Within r2SCAN, Pt₂CuGe [Fmmm, no. 69] is found to have an ωp of 4.88 eV, an rms electron group velocity at EF of 7.11 ×10⁵ m/s, an interconnect figure of merit ρλ of 15.5 ×10⁻¹⁶ Ω m², a min. plasma freq. of 4.37 eV, a maximum Drude plasma frequency of 5.64 eV and a best-axis ρλ of 11.7 ×10⁻¹⁶ Ω m².